## gas-phase reaction NiCl2(tmeda) → NiCl2 + tmeda, tmeda: tetramethylethylenediamine
PBE0-D3(BJ) results
length of the Ni-N bond to the dissociating ligand before dissociation: 2.087 angstrom
Σ(Wiberg-Mayer bond orders) to the leaving ligand: 0.55
total Bader charge of the departing ligand in the reactant complex: 0.27 e
vertical bond dissociation energy, electronic energy only: 301 kJ/mol